Computed values

(0001) face of beta-Si$_3$N$_4$ carrying 6.0 NH$_2$ sites and 6.0 NH sites per nm², band of the torsion of NH2 bonded to Si (mixed with the wag of NH2 bonded to Si; one mode per cell) at the reacting site before the step N-H* + N-Hf(NH2)3* → (N)2Hf(NH2)2* + NH3 (earlier: HfCl4 binds at N-H and loses Cl as HCl, then NH3 replaces the grafted group's Cl with NH2, releasing HCl (three times)), 1.5 nm² cell; r2SCAN+rVV10; relative contribution of the named vibration to the band 37 %